Calculated properties

formula; system; functional; ground-state partial charge on Mo from Bader analysis [e]; final-state Bader charge of Mo, including the core-hole charge [e]; range (max − min) of Mo 3d5/2 shifts over like atoms in the initial-state approximation [eV]
O(2×1)/Mo(110) with threefold-hollow adsorption at θ_O = 0.5; "surface Mo atom (bonded to O and 10 Mo, and to O of the adsorbate; 1.1 Å below the adsorbate-free surface's top heavy atom; one of 2 alike) beside intact adsorbed Hf(OMe)4, coverage 0.89 per nm²"; r2SCAN on r2SCAN+rVV10 geometries; 0.53; 0.09; 0.07